Computed values

- a shorted capacitor of polar (Pca21) Hf0.5Zr0.5O2 (111) between Ru(0001) electrodes, 6 cation planes thick, ordered alloy, hcp Ru strained to fit the film, abrupt single-domain model, polarization counted from cubic fluorite, with Ta in place of all the outermost cations and 1/2 O added for each outermost cation at its top interface, polarized away from the top interface: HSE06 band edges on the r²SCAN+rVV10 line-up (remark: this method missed its lab check) n-type Schottky barrier with polarisation pointing away from the interface 1.62 eV, electron barrier Φ_e at the interface with positive bound polarization charge 2.49 eV, p-type Schottky barrier with polarisation pointing away from the interface 4.14 eV, p-type Schottky barrier with polarisation pointing towards the interface 3.27 eV
- HfZrO4 (Pc), Cu on Hf's site, net spin 3 μB at charge 0 and 2 μB at charge -1: DD-r²SCAN (remark: the same atoms are lower as another defect; the spin is unsure; such values missed their lab check) reorganization energy in charge state 0, from the optimized geometry of charge state -1 1.24 eV, Huang-Rhys parameter for charge state 0, from the relaxed geometry of charge state -1 39, effective phonon energy at charge 0, 0/-1 configuration coordinate 27 meV, reorganization energy in charge state -1, from the optimized geometry of charge state 0 1.23 eV, Huang-Rhys parameter for charge state -1, from the relaxed geometry of charge state 0 36, effective phonon energy at charge -1, 0/-1 configuration coordinate 29 meV
- am-InGaZnO4, O atom (bonded to 2 In and 2 Zn; 3.49 Å from the defect) at interstitial H (charge -1; as a hydroxyl; nearest metals Zn at 2.4 Å, Ga at 2.6 Å, In at 2.6 Å, In at 2.9 Å and Zn at 3.2 Å): DFT (r2SCAN) (remark: not checked against measurements; a learned potential made the glass; it may ionize in a larger cell; metals trap two of the electrons, and in HSE06 such forms are almost never as stable as charge +1; includes a lasting rearrangement of the glass; without the cell's charged background, about 0.2 eV higher per unit of positive charge; with the core hole its sign may differ) initial-state O 1s binding energy relative to the average for oxygen in the defect-free film 0.40 eV, O 1s BE shift (initial state only, same atom, defective minus pristine) 0.33 eV
- a free-standing (101) film of 3 cation layers cut from rutile (P42/mnm) GeO2, bare: one-shot HSE06 on r²SCAN+rVV10 orbitals and geometries (remark: not checked against measurements; it may have no barrier to the lower form; only metastable) specific surface energy (mean of both faces) 1.6 J/m², energy above the bulk P42/mnm rutile phase 767.2 meV per cation
- reaction NH3* + Cl* → NH2* + HCl* on Rh(111) precovered with 4.0 Cl per nm², 1.01 nm² cell: harmonic transition-state theory on optB88-vdW//rev-vdW-DF2 (remark: the same calculation in rev-vdW-DF2 missed its lab check on clean surfaces' barriers; an adsorbed state may be short-lived; only an estimate, as no saddle converged) log10(k_rev/s⁻¹) at 300 °C, per site at unit coverages 10.5
- (N2)_i in amorphous In–Ga–Zn–O (In:Ga:Zn = 2:2:1), at a site beside a void where it rests at charge 0 as an N2 molecule, with N bonded to no metal, and N bonded to no metal, Fermi level at the conduction band minimum, against N2 gas: DD-PBE0 (remark: a learned potential made the glass; not checked against measurements; without dispersion; one site in one model) ΔE_f (charge 0) 1.43 eV
- gaseous VI2, name: vanadium diiodide: PBE0-D3(BJ)//ωB97X-D3(BJ) (remark: not checked against measurements; probably a little low, as the bonds to iodine come out too short) VEA 1.95 eV, negative-ion vertical detachment energy 2.20 eV
- La,Y-codoped polar orthorhombic (Pca2_1) Hf0.5Zr0.5O2 with La on 3.12% and Y on 3.12% of the cation sites and compensating vacancies on 1.56% of the O sites, stress-free, one quasi-random Hf15Zr15LaYO63 cell, uniform polarization reversal through the tetragonal structure: DFT (LDA) (remark: not checked against measurements) polarization reversal barrier 48.5 meV per formula unit, E_reversed − E_initial (dopants fixed in place) 28.5 meV per formula unit, c-axis spontaneous polarization, half the polarization change on switching 50.3 μC/cm²